CoCuNiPt [No. 47], (100) biaxial strain, ε = +1.5%
functional: EAM (force field)
mean atomic volume: 11.8 Å³ per atom

AsGePZn [No. 24]
functional: DFT (LDA)
mean atomic volume: 21.0 Å³ per atom